First-principles data

compound & symmetry & functional & result \\
\hline
LaPS$_{4}$ & P2$_{1}$/m, monoclinic & r2SCAN+rVV10 & energy offset between the first and second valence bands 0.00 eV \\
K2CeUN4 & P2/m & r²SCAN & volume 17.5 Å3/atom \\
K2RuF5 & C2/m & r2SCAN shifted to the HSE06 gap & refractive index n (λ → ∞) 1.55; optical dielectric constant 2.39; 589 nm refractive index 1.57; optical anisotropy Δn in the long-wavelength limit 0.019; birefringence at 589 nm 0.019; direct absorption onset at α = 1 μm⁻¹ 3.21 eV \\
SrO2 & I4/mmm & HSE & computed electronic band gap 4.68 eV \\
Na2TaCl6 & P21/c & r2SCAN+rVV10 & avg. Bader vol. (Na) 9.4 Å3; avg. Bader vol. (Ta) 12.2 Å3; avg. Bader vol. (Cl) 30.2 Å3 \\
Ti3Cr3Si5 & C2/m & r²SCAN & average QTAIM charge of Ti 1.25 e; average QTAIM charge of Cr 0.40 e; average QTAIM charge of Si -0.99 e \\
BaB$_{2}$Se$_{4}$ & I4/m, tetragonal & r²SCAN & formation energy from the elements -0.81 eV/atom \\
LaYPt4In2 & P-6m2 & r²SCAN & real part of the dielectric function at 633 nm -4.1; imaginary dielectric function ε$_{2}$(633 nm) 11 \\
Ca5AgAu2 & I4/mcm & r²SCAN & electric field gradient V$_{zz}$ at Ag -2.98 ×10²¹ V/m²; Ag quadrupolar asymmetry parameter η$_{Q}$ 0.00 \\
Ba3P2S8 & P-3m1 & r2SCAN+rVV10 & Ba 5p orbital occupancy per atom 6.0; barium 5p band centre (filled states only, valence band top at zero) -12.24 eV; P 3p orbital occupancy per atom 2.8; S 3p orbital occupancy per atom 4.9; sulfur 3p band centre (filled states only, valence band top at zero) -2.17 eV \\
SrCaGaGe & Amm2, orthorhombic & r²SCAN & colour parameter L* 72; CIE 1976 a* coordinate 3; b* value 0.00; chroma (C*$_{ab}$) 3 \\
FrCeAgS$_{3}$ & Cmcm, orthorhombic & r2SCAN+rVV10 shifted to the HSE06 gap & refractive index n along [100] at λ = 589 nm 3.21; refractive index n$_{b}$ at 589 nm 2.45; index of refraction along c at a wavelength of 589 nm 3.41 \\
dhcp samarium & P6$_{3}$/mmc, hexagonal & r²SCAN & average QTAIM charge of Sm 0.00 e \\
Rb$_{3}$As$_{2}$Br$_{6}$Cl$_{3}$ & P$\bar{3}$m1, trigonal & r2SCAN+rVV10 & valence-band hole effective mass within the ab plane 2.3 m₀; effective mass of holes in the c direction 0.48 m₀ \\
Ca$_{3}$PbBr$_{6}$Cl$_{2}$ & C2/m, monoclinic & r2SCAN shifted to the HSE06 gap with spin–orbit coupling & direct absorption onset at α = 1 μm⁻¹ 4.00 eV; computed offset of the absorption onset above the band gap 0.15 eV; direct absorption onset at α = 10 μm⁻¹ 4.14 eV; absorption coefficient at 589 nm from direct transitions 0.00 per μm; ideal PCE at 0.5 μm absorber thickness (direct transitions only) 0.0 % \\
BaSrHfSnO$_{6}$ & F$\bar{4}$3m, cubic & r²SCAN & Ba 5p orbital occupancy per atom 5.9; barium 5p band centre (filled states only, valence band top at zero) -10.34 eV; Hf 5d orbital occupancy per atom 1.8; hafnium 5d band centre (filled states only, valence band top at zero) -2.86 eV; Sn 5s orbital occupancy per atom 0.6; tin 5s band centre (filled states only, valence band top at zero) -6.30 eV \\
Na$_{2}$Fe$_{2}$Cl$_{7}$ & P2$_{1}$, monoclinic & r2SCAN+U+rVV10 & Curie point temperature 26 K; magnetic transition temperature (MFA) 86 K; Weiss temperature -89 K; width of the magnon spectrum 11 meV; spin-wave stiffness constant D 171 meV Å²; exchange stiffness 0.23 pJ/m \\
Ca$_{2}$Pd$_{3}$PtSn$_{4}$ & P$\bar{4}$m2, tetragonal & r²SCAN & reflectance (λ = 450 nm) 44 %; reflectance (λ = 550 nm) 63 %; reflectance (λ = 633 nm) 72 %; reflectance (λ = 650 nm) 72 % \\
KIrCl$_{4}$ & C2/c, monoclinic & HSE & computed electronic band gap 3.57 eV \\
Fe7Zn & Fm-3m & r²SCAN & reflectance (λ = 450 nm) 51 %; reflectance (λ = 550 nm) 58 %; reflectance (λ = 633 nm) 61 %; reflectance (λ = 650 nm) 62 % \\
RbNaTcF$_{6}$ & P$\bar{3}$1c, trigonal & r²SCAN & magnitude of e²qQ/h at the Na site 1.60 MHz; max. NQR freq. (Na) 0.798 MHz; electric field gradient V$_{zz}$ at Tc 0.98 ×10²¹ V/m²; Tc quadrupolar asymmetry parameter η$_{Q}$ 0.00; magnitude of e²qQ/h at the Tc site 3.07 MHz; max. NQR freq. (Tc) 0.512 MHz \\
RbZnBrCl2 & P21/m & r2SCAN+rVV10 & CB effective mass m$_{e}$* at 7° from the a* direction 0.40 m₀; conduction-band effective mass at 7° from the c axis 0.44 m₀; m$_{e}$*[010] 0.48 m₀ \\
SrBiCuOSe$_{2}$ & P2$_{1}$/m, monoclinic & r2SCAN shifted to the HSE06 gap with spin–orbit coupling & refractive index n for 589 nm light polarised at 42° to the c axis 2.66; refractive index n$_{b}$ at 589 nm 3.60; index of refraction at 18° to the a-axis for a wavelength of 589 nm 4.30 \\
La$_{2}$Ni$_{5}$Si$_{4}$ & Fmmm, orthorhombic & r²SCAN & formation energy from the elements -0.66 eV/atom \\